DFT results

monoclinic Hf2RuSi2 (hafnium ruthenium silicide) (C2/m, #12), V_Hf^0 center (15-fold site), 30-atom simulation cell; r²SCAN; average outward displacement of the defect's nearest neighbors -0.006 Å; largest host-atom relaxation distance 0.184 Å
tetragonal La2Ir4CuGa3 intermetallic (P-4m2, #115), La_Ga^0 center (4-fold site), 30-atom simulation cell; r²SCAN; near-Fermi-level density of states (DOS, window half-width ≈ 0.4 eV) 0.399 states/eV per atom
rhombohedral arsenic tritelluride, P_As center, site fraction 1/14; r2SCAN+D4 (remark: doubtful: it includes the strain energy of another functional's geometry); substitutional energy 0.4 eV
orthorhombic Y7Ni2Te2 (yttrium nickel telluride) (Imm2, #44); r²SCAN; near-Fermi-level density of states (DOS, window half-width ≈ 0.4 eV) 0.829 states/eV per atom
hexagonal Mg2CuAl intermetallic (P63/mmc, #194); EAM (force field); modulus of rigidity (Hill average) 12.46 GPa; E_VRH 34.98 GPa; C11 78.71 GPa; C12 67.84 GPa; C13 44.56 GPa; C33 77.11 GPa
trigonal LiRhSe2 (lithium rhodium selenide) (P-3m1, #164), Ar_i^0 center, 36-atom simulation cell; MGGAC (remark: doubtful); n at 589 nm 3.773; extinction coefficient k at 193 nm 1.145
rhombohedral KBiSeTe (R3m, #160), (11-20) surface, t_film = 8.7 Å; HISS+SOC; ionisation energy 5.0 eV
tetragonal TaTi2WMo2 intermetallic (P4/mmm, #123); vdW-DF3-opt1; near-Fermi-level density of states (DOS, window half-width ≈ 0.4 eV) 1.275 states/eV per atom
Mg3Y3PtCuAl (P3), neutral Y vacancy, 27-atom cell, from the pure elements; LDA (remark: doubtful: it includes the strain energy of another functional's geometry); formation enthalpy 3.1 eV
orthorhombic Ta2Nb4CN5 (Pmm2, #25), W_Ta center (next to 6 N), site fraction 1/8; TM; near-Fermi-level density of states (DOS, window half-width ≈ 0.4 eV) 0.266 states/eV per atom
RbAlO2 (I-42d), (110) surface, 7.9 Å film; HSE12s; ionisation energy 5.8 eV
MgZrIrAl (F-43m), (110) surface, 4.5 Å film; HSEsol; E_vac − E_CBM 3.7 eV
trigonal IrNi2Sb6 (iridium nickel antimonide) (P-31m, #162); GGA-PBEsol; lowest optical phonon frequency at Γ (imaginary shown as negative) 78.95 cm-1
Rb2NbBr4I2 (I4/mmm), neutral I vacancy, 36-atom cell; rev-vdW-DF2 (remark: doubtful: a missing or small moment may come from starting with too little spin, or none); near-Fermi-level density of states (DOS, window half-width ≈ 0.4 eV) 0.825 states/eV per atom
monoclinic Ga3PAs2 (C2, #5); LDA (remark: doubtful: it includes the strain energy of another functional's geometry); ΔHf -0.3 eV/atom
luzonite Cu3AsS4, Mn_Cu center (site 1 of 2), site fraction 1/12; r²SCAN; substitutional energy -0.8 eV
orthorhombic Na5InO4 (sodium indium oxide) (Pmmn, #59), S_O center (site 1 of 2), site fraction 1/16; r²SCAN; unit-cell edge length a 7.478 Å; unit cell dimension b 7.614 Å; cell parameter along the c axis 5.511 Å; mean dopant-site bond length (CN = 6) 2.626 Å; lattice volume change on a per-atom basis 3.152 %
tetragonal AgZn2InTe4 (silver zinc indium telluride) (I-42m, #121), Cd_In center, site fraction 1/4; HSE (remark: doubtful: the moment doesn't fit the electron count, so bands are partly filled on this k-mesh); calculated width of the largest electronic gap close to EF 1.322 eV; calculated E_LUMO − E_HOMO 0.000 eV; net spin magnetization integrated over the cell 0.502 μ_B; maximum local spin moment 0.061 μ_B
trigonal V2Ru intermetallic (P-3m1, #164), (10-11) surface, t_film = 10.7 Å; HSE12s; work function 3.9 eV
tetragonal NiCu8 intermetallic (I4/mmm, #139), Mn_Cu center (next to 10 Cu and 2 Ni), site fraction 1/24; SOGGA (remark: doubtful: it includes the strain energy of another functional's geometry); substitutional energy 0.3 eV
trigonal Ni3Ga2Al intermetallic (P-3m1, #164); LDA; near-Fermi-level density of states (DOS, window half-width ≈ 0.2 eV) 0.432 states/eV per atom
cubic ScHfZn2 intermetallic (Fm-3m, #225), (110) surface, t_film = 4.6 Å; r2SCAN+SOC (remark: doubtful: it includes the strain energy of another functional's geometry); E_surf 1.5 J m⁻²
orthorhombic MnFeB3 (manganese iron boride) (Cmcm, #63), (001) surface, t_film = 7.4 Å; GGA-PBEsol; near-Fermi-level density of states (DOS, window half-width ≈ 0.2 eV) 0.480 states/eV per atom; spin polarisation of the electronic states near the Fermi level -22.37 %; maximum local spin moment 2.292 μ_B
monoclinic Ge3Sb2SeTe5 (Cm, #8), V_Te^0 center (site 5 of 5), 33-atom simulation cell; r2SCAN+rVV10; near-Fermi-level density of states (DOS, window half-width ≈ 0.4 eV) 0.375 states/eV per atom